[SG4] Sc2Au3Ag, (110)-oriented slab, about 12 Å thick: density of states within about 0.2 eV of the Fermi energy = 0.554 states/eV per atom
[PBEsol] TaMo (space group C2/m), (100)-oriented surface, 15.9 Å film (remark: doubtful): density of states within about 0.2 eV of the Fermi energy = 0.704 states/eV per atom
[HSE06] La3FeAl3Si2 (space group P-62m), (10-10) surface, 18.3 Å film: density of states within about 0.2 eV of the Fermi energy = 0.292 states/eV per atom
[PBEsol] Au2Sn3 (space group R-3c): density of states within about 0.2 eV of the Fermi energy = 0.421 states/eV per atom
[r2SCAN] Nb3WMo2 (space group Cmmm), (100)-oriented surface, 6.8 Å film: density of states within about 0.2 eV of the Fermi energy = 1.090 states/eV per atom
[r2SCAN] Ca2MgIn6, (10-10)-oriented slab, about 11 Å thick (on the ordered crystal's own axes), with Al for the outermost In: density of states within about 0.2 eV of the Fermi energy = 0.360 states/eV per atom
[r2SCAN+D3(BJ)-ATM] Ti3Se (space group Cmcm), (010)-oriented surface, 4.7 Å film: density of states within about 0.2 eV of the Fermi energy = 0.936 states/eV per atom
[PBEsol] SrMg2Y (space group P4/mmm), (110)-oriented surface, 8.4 Å film: density of states within about 0.2 eV of the Fermi energy = 1.468 states/eV per atom
[r2SCAN+rVV10] Ca3RhSn3 (space group C2/m), (001)-oriented surface, 14.2 Å film: density of states within about 0.2 eV of the Fermi energy = 0.512 states/eV per atom
[r2SCAN] Bi3Se3O (space group P63/m), (0001) surface, 12.1 Å film: density of states within about 0.2 eV of the Fermi energy = 0.367 states/eV per atom
[EV93] Y4AgAl3 (space group P4/mmm), (110)-oriented surface, 5.0 Å film: density of states within about 0.2 eV of the Fermi energy = 0.962 states/eV per atom
[HSE06] LaAu2ZnAl (space group I-4m2), (100) surface, 8.4 Å film: density of states within about 0.2 eV of the Fermi energy = 0.535 states/eV per atom
[LDA] LaSc5Zn4 (space group P4/mmm), (110)-oriented surface, 9.4 Å film: density of states within about 0.2 eV of the Fermi energy = 1.291 states/eV per atom
[PBEsol] RuRh2NiAl4 (space group P4mm), (110)-oriented surface, 10.5 Å film: density of states within about 0.2 eV of the Fermi energy = 0.408 states/eV per atom
[PBEsol] TaFeB4 (space group P6/mmm), (11-20)-oriented surface, 6.2 Å film: density of states within about 0.2 eV of the Fermi energy = 0.533 states/eV per atom, spin polarization near EF = -21.15 %, maximum spin magnetic moment on a single atom = 0.911 μ_B
[r2SCAN] Au2Al, (001)-oriented slab, about 11 Å thick, with Ag for the outermost Au: density of states within about 0.2 eV of the Fermi energy = 0.245 states/eV per atom